Computed values

AgSbTe2 [P-3m1], neutral Te vacancy defect (Vac_Te) (next to 6 Sb), 36-atom simulation cell
functional: optB88-vdW
remark: doubtful: the cells may differ in a second way, such as a distortion that only some of them made, so their differences needn't come from the stated change
D(E) averaged from about 0.4 eV below to about 0.4 eV above E_F: 0.402 states/eV per atom

NaMg2AlSeS3 [Cm]
functional: MACE-MPA-0 (machine-learned potential)
cell volume per atom: 24 Å³/atom